optB88-vdW//rev-vdW-DF2 predicts that the reaction SiH2Br* → SiH2* + Br* on Mo(321) (remark: not checked against measurements) has a surface reaction energy ΔE, each adsorbate in its own cell of -1.43 eV. r2SCAN predicts that the C–H complex (C_P–H_i) in InP (charge 0, C3v symmetry, local vibrational mode: the 3rd highest of 4, 2-fold degenerate) has a mode kinetic energy fraction on the defect C of 0.71 and a mode kinetic energy fraction on the defect H of 0.23. r2SCAN ΔSCF on r2SCAN+rVV10 geometries predicts that an O atom (bonded to 3 Co of the surface) of adsorbed atomic O on bare Co(0001) slab (coverage 1.19 per nm²) has a BE(O 1s) relative to the Fermi edge with single-line experimental calibration of 529.20 eV. detailed balance with unit sticking on r2SCAN+rVV10//rev-vdW-DF2 predicts that CH3NHCHCH2 on the (0001) surface of ruthenium (remark: the same calculation in rev-vdW-DF2 missed its lab check on binding energies) has a log10(k_des/s⁻¹) at 200 °C of -6.9, a log10(k_des/s⁻¹) at 300 °C of -2.5 and a log10(k_des/s⁻¹) at 400 °C of 0.6. DD-PBE0 on HSE06 geometries predicts that B on Si's site next to Zn on Si's site in diamond cubic Si (Fd-3m) (charge 0, spin 1/2, about Cs symmetry, nucleus: Si with 3 Si at 2.33 to 2.36 Å and 1 Zn at 2.34 Å, 4.02 Å from the atom with the most spin) (remark: the ground state is unsure; probably depends on the cell's size; rough, as it's sensitive to the k-mesh; the isotropic part lacks core polarization) has a ²⁹Si a_iso of 11.2 MHz and an axial component b of the ²⁹Si hyperfine tensor (A∥ = a + 2b) of -1.54 MHz. r2SCAN+rVV10 gives the reaction [C6H17NSi2]H* + Hf(NMe2)4 → [C6H17NSi2]Hf(NMe2)3* + HNMe2 (Hf(NMe2)4 = tetrakis(dimethylamido)hafnium) at a full inhibitor layer of hexamethyldisilazane (bound by SiMe3(NHSiMe3) → Si2C6H18N* + ½ H2; 2.0 per nm²) on bare W(110) (1.48 nm² cell) a reacting H-N distance at the transition state (shorter of two) of 1.28 Å, a reacting H-N distance at the transition state (longer of two) of 1.38 Å, a reacting Hf-N distance at the transition state (shorter of two) of 2.26 Å and a reacting Hf-N distance at the transition state (longer of two) of 2.48 Å. r2SCAN+rVV10 predicts that MoCl5 adsorbed on a full inhibitor layer of 1,2,4-triazole (bound by triazole + NH2* → C2H2N3* + NH3; 3.4 per nm²), less one molecule per cell, on amorphous Si3N4 surface with 4.3 NH2 nm⁻² and 4.3 NH nm⁻² (1.16 nm² cell) (remark: not checked against measurements; one patch of a glass that a learned potential made; the slab has a lower form) has an adsorption energy for molecular (undissociated) adsorption, negative if favourable of -1.61 eV. HSE06 ΔSCF on r2SCAN geometries gives an In atom (neighbours O at 2.13, 2.14, 2.16 and 2.17 Å; H at 1.84 Å; nearest metal In at 3.17 Å; 1.84 Å from the defect) at an O vacancy holding two H (charge 0; as two H on metals; the missing O was bonded to 4 In; nearest metals In at 2.2 Å, In at 2.2 Å, In at 2.2 Å, In at 2.3 Å and In at 3.7 Å) in amorphous oxide with a metal composition of In:Ga:Zn = 4:1:1 (remark: not checked against measurements; a learned potential made the glass; includes a lasting rearrangement of the glass) an In 3d core-level binding energy shift relative to the In average in the defect-free film of 0.34 eV. r2SCAN+rVV10 predicts that polar orthorhombic (Pca21) HfO2 ((111) film at -3% biaxial strain) has an average Bader charge per Hf atom of 2.72 e and an average Bader charge per O atom of -1.36 e. HSE06 ΔSCF on r2SCAN geometries gives an O atom (neighbours Ga at 1.84 Å (which has 4 O), Ga at 1.87 Å (4 O), Zn at 1.97 Å (4 O)) in a-InGaZnO4 (cooling rate 3 K/ps) (defect-free, quenched sample 4) (remark: not checked against measurements; a learned potential made the glass) an O 1s core-level binding energy shift relative to the O average in the defect-free film of 0.59 eV. ωB97M-V/SMD//B3LYP-D4 with no outer waters predicts that the aqueous conversion of [MoO2(OH)2(H2O)] (distorted trigonal bipyramidal, singlet) to [MoO2(OH)2(H2O)2] (octahedral, singlet) (balanced by liquid water) (remark: not checked against measurements) has a ΔG° at 25 °C of 10.7 kJ mol⁻¹. LAK on r2SCAN geometries gives Si-doped GaN (P63mc, 2.78% of N sites substituted, 1.2×10²¹ cm⁻³) (periodic array of neutral dopants, at the undoped r2SCAN lattice, no spin-orbit coupling) (remark: not checked against measurements) a band velocity relative to the undoped band's (corrected for the array's band folding, valence band, at the level that one hole per dopant would reach) of 0.96, a retained spectral weight of the unfolded valence band at the energy corresponding to one hole per dopant of 68 %, a share of the band on Si (valence band, at the level that one hole per dopant would reach) of 0.3 % and a share of the band on the replaced atom before doping (valence band, at the level that one hole per dopant would reach) of 2.1 %. ωB97M-V with measured sublimation enthalpies predicts that the reaction [AlH(CH3)2]2(g) + 1/2 [NiCl2]2(g) → Ni(s) + Al(CH3)3(g) + Al(CH3)Cl2(g) + H2(g) (remark: this method missed its lab check) has a ΔH_rxn(298 K) of -2.24 eV. ωB97M-V//r2SCAN+rVV10 gives the reaction Ti* + 4 F* + Hhfac(g) → Ti vacancy + TiF3(hfac)(g) + HF(g) at a top Ti atom (originally bonded to 4 O and 2 F) on fluorinated anatase TiO2(101) (10.3 F nm⁻²) (1.16 nm² cell) (remark: r2SCAN+rVV10 missed its lab check on which materials etch) an overall reaction energy, normalised to the number of atoms removed of 3.72 eV. r2SCAN on r2SCAN+rVV10 geometries predicts that reacted SiMe3(NMe2) (split into C3H9Si (on N) and C2H6N (on Ta)) on bare cubic TaN(100), distorted (coverage 0.65 per nm²) (remark: the thin slab distorts; the surface is metastable, as it has a lower form; other products may be lower) has a work function after adsorption of 2.91 eV. r2SCAN on r2SCAN+rVV10 geometries predicts that intact adsorbed AlMe2(OiPr) on bare C54-TiSi2(001) (coverage 0.64 per nm²) (remark: the thin slab distorts; the surface is metastable, as it has a lower form; a bond of the surface opens) has a work function after adsorption of 3.44 eV. r2SCAN + T-matrix and Boltzmann transport predicts that a N-for-P substitution (N_P) in zinc-blende AlP (neutral, 1e20 defects/cm³) (remark: this method missed its lab check) has a phonon heat conductivity at a temperature of 200 K of 112 W/(m·K), a phonon heat conductivity at a temperature of 400 K of 53.2 W/(m·K) and a phonon heat conductivity at a temperature of 600 K of 35.3 W/(m·K). r2SCAN+rVV10 predicts that the reaction Ti-O + H2O → Ti-OH + H-O of one molecule with one Ti-O bond in non-crystalline SrTiO3 (at one 1.8 Å bond picked for a low transition state, with the attacked Ti bonded to 5 O, and the leaving O to 1 Ti and 3 Sr at angles of 94°, 105° and 156° to the bond, in the product) (remark: a learned potential made the glass; other bonds change too; the molecule splits at another bond first; the attacked bond doesn't fully break) has a Bader charge on Ti at the site of attack of 2.31 e, a Bader charge of the leaving oxygen of -1.38 e, a Bader effective charge of the O atom originating from the molecule of -1.34 e and a QTAIM charge of the transferred H atom of 0.61 e. PBEsol gives cubic perovskite SrNbO3 (Pm-3m) (r2SCAN structure) a ⟨vF⟩ of 7.03 ×10⁵ m/s. r2SCAN on HSE06 geometries predicts that the Al–As complex (Al_Si–As_Si) in alpha-quartz O2Si (charge -1, spin 1/2, about C1 symmetry, nucleus: As with 4 O at 1.69 to 1.85 Å, part of the defect and with the most spin) (remark: this charge is never the stable one) has an eQV_zz/h at the ⁷⁵As nucleus of -115 MHz and an atomic spin population (Voronoi partitioning) of 0.398 electrons. r2SCAN on r2SCAN+rVV10 geometries predicts that a Cl atom (in ClMoO2; bonded to Mo, and to Zn of the surface) of the adsorbed product of the step MoO2Cl2 → MoO2Cl* + Cl* on adsorbate-free wurtzite-type ZnO(10-10) (coverage 0.75 per nm²) (remark: the product may have lower forms) has a net Bader charge of the chlorine atom in the ground state of -0.56 e, a Bader charge of Cl with the core hole (hole charge included) of 0.07 e and a screening electrons gained by the adsorbate with the core hole (Bader count, which overstates charge transfer) of 0.33. r2SCAN on HSE06 geometries gives the vacancy–H complex (V_Mg–H_i) in MgO (charge 0, spin 1/2, about C4v symmetry, nucleus: O with 6 Mg at 2.08 to 2.15 Å, 2.94 Å from the atom with the most spin, mean of 4 alike) (remark: HSE06, which gave the structure, may spread the hole too far) a ¹⁷O CQ of -0.75 MHz and an atomic spin population (Voronoi partitioning) of 0.035 electrons. r2SCAN ΔSCF gives the N–W complex (N_O–W_In) in c-In2O3 (charge +2, on the In site with 6 O at 2.13 to 2.23 Å, atom: W with 1 N at 1.80 Å and 5 O at 1.91 to 2.30 Å, part of the defect) (remark: such values missed their lab check, which had only other elements) a W 4f BE shift referenced to the tungsten-on-indium defect with charge +3 of -1.20 eV, an initial-state contribution to the W 4f core-level shift relative to substitutional W on the In site in charge state +3 of -1.23 eV and a final-state contribution to the W 4f core-level shift relative to W on the In site in charge state +3 of 0.03 eV. CCSD(T)//ωB97X-D3(BJ) gives gaseous SiFCl2I (name: dichlorofluoroiodosilane) (remark: not checked against measurements) an electron affinity E(optimized neutral) − E(optimized anion) of 1.02 eV and a negative-ion vertical detachment energy of 2.63 eV. PBEsol gives randomly placed Mo vacancies in Mo2N (I41/amd) (12.0 per 100 lattice sites, or 18% of the Mo sites) (remark: the perfect host distorts too; even the perfect host changes shape in PBEsol, so it may not keep this structure) a typical spacing from one nitrogen atom to the closest other nitrogen atom of 2.78 Å, a typical nearest-neighbor distance from N to Mo of 2.03 Å and a typical spacing from one molybdenum atom to the closest other molybdenum atom of 2.72 Å. ωB97M-V//ωB97X-D3(BJ) predicts that the gas-phase dissociation CH2BrI⁺ (rearranged) → CH2I⁺ + Br (remark: not checked against measurements) has a D(0 K) of 1.58 eV. transition-state theory with Eckart tunneling on PBE0-D3(BJ)//ωB97X-D3(BJ) predicts that the gas-phase protolysis SiCl(CH3)3 + HCOOH → Si(CH3)3(OCHO) + HCl (remark: the same calculation in ωB97M-V missed its lab check on rates) has a log10(k∞/cm³ molecule⁻¹ s⁻¹) at 100 °C of -28.5, a log10(k∞/cm³ molecule⁻¹ s⁻¹) at 200 °C of -25.7, a log10(k∞/cm³ molecule⁻¹ s⁻¹) at 300 °C of -23.8 and a log10(k∞/cm³ molecule⁻¹ s⁻¹) at 400 °C of -22.5. LC-ωPBE-D3(BJ)/SMD//B3LYP-D4 predicts that Ge-O bond breaking by HCl(aq) in GeO2 modeled as a GeCl3-OGeH3 cluster (3 further explicit waters, etchant at 1 mol/L, its parts already together, associative path) (remark: this method missed its lab check) has a ΔG of the product complex vs. separated reactants (25 °C) of 34.6 kJ mol⁻¹. harmonic transition-state theory on optB88-vdW//rev-vdW-DF2 predicts that F atom transfer from adsorbed SiFCH3 to the Si-terminated CoSi2(111) surface, leaving SiCH3* (remark: the same calculation in rev-vdW-DF2 missed its lab check on barriers) has a log10 k_fwd (s⁻¹) at 200 °C of 4.2, a log10 k_fwd (s⁻¹) at 300 °C of 5.7, a log10 k_fwd (s⁻¹) at 400 °C of 6.8 and a base-10 logarithm of the per-site reverse rate constant in s⁻¹ at 300 °C and unit coverages of 7.9. ωB97M-V//ωB97X-D3(BJ) predicts that Cl⁻ production by DEA to gas-phase BCl3(AsH3) with BCl2(AsH3) as the neutral fragment (remark: not checked against measurements) has a 0 K thermochemical threshold energy of 1.12 eV. HSE06-D3(BJ)//r2SCAN+rVV10 gives the reaction Hf* + 4 F* + 3 SiCl4(g) → Hf vacancy + HfFCl3(g) + 3 SiFCl3(g) at a top Hf atom (originally bonded to 6 F) on non-crystalline HfOF2 (1.39 nm² cell) (remark: r2SCAN+rVV10 missed its lab check on which materials etch; one site of one small amorphous model) an overall reaction energy, normalised to the number of atoms removed of 1.61 eV. r2SCAN + defect scattering theory predicts that substitutional C (C_Pd) in the off-centre configuration in cubic AlPd (P2_13) (remark: not checked against measurements) has a residual resistivity increase per at.% of defects, dilute limit of 56.7 μΩ cm per at.%.